Cu native-oxide surrogate, Cu2O(100) with 5.6 bridging OH per square nanometer, bis(ethylcyclopentadienyl)ruthenium adsorbed on a full inhibitor layer of bis(dimethylamino)dimethylsilane (bound by SiMe2(NMe2)2 + H* → SiC4H12N* + C2H7N; 1.4 per nm²), in-plane cell area 1.43 nm²
functional: transition-state theory on r2SCAN+rVV10
remark: not checked against measurements; with estimated vibrations
kB T² d ln k_des/dT for molecular desorption at 250 °C: 0.75 eV
log10 A (s⁻¹), molecular desorption, 250 °C: 18.2
log10(k_des/s⁻¹) for molecular desorption at 150 °C: 9.3
log10(k_des/s⁻¹) for molecular desorption at 250 °C: 11.0
log10(k_des/s⁻¹) for molecular desorption at 350 °C: 12.2

O vacancy with two H inside, in amorphous InGaO (cation ratio In:Ga = 1:1)
functional: hybrid DFT (HSE06)
remark: a learned potential made the glass; not checked against measurements
standard deviation over sites of the reaction energy per H for filling the vacancy from H2 gas, charge state 0 empty and 0 filled, Fermi level at the CBM: 0.19 eV
standard deviation over sites of the reaction energy per H for filling the vacancy from H2 gas, charge state +2 empty and 0 filled, Fermi level at the CBM: 0.40 eV

CCHCHCCHC* on O-precovered Rh(111), 6.0 O nm⁻², slab cell with a surface area of 1.01 nm²
functional: rev-vdW-DF2
shortest adsorbate-to-substrate C–Rh bond distance: 1.94 Å
largest C-C bond length inside the adsorbate: 1.43 Å
longest C-H bond length in the adsorbate: 1.10 Å

a-Al2O3 (7.2 OH/nm²), reaction O-H* + ZnEt2 → O-ZnEt* + C2H6 (ZnEt2 = diethylzinc), in-plane cell area 1.11 nm²
functional: rev-vdW-DF2//r2SCAN+rVV10
remark: r2SCAN+rVV10 missed its lab check on barriers; one patch of a glass that a learned potential made; the slab has a lower form
energy barrier with respect to the adsorbed state: 0.43 eV
saddle-point energy relative to the isolated reactants: -0.42 eV